dielectric-dependent PBE0 predicts that an indium arsenide channel with an amorphous GaScO₃ dielectric (remark: a learned potential made the glass; this method failed its lab check) has a calculated electronic band gap of the insulating layer of 5.431 eV.